DFT results

C5H4 in P2_1/m, no. 11 (scheme: MBD, parts: chains) was studied in HSE06 without dispersion (on r2SCAN+rVV10's structures), where its binding energy E_b between chains in HSE06 without van der Waals corrections equals -45 meV/Å. Within HSE06 without dispersion (on r2SCAN+rVV10's structures), ScPS4 in P21/c (scheme: MBD-FI, parts: chains) is found to have a binding energy E_b between chains in HSE06 without van der Waals corrections of -29 meV/Å.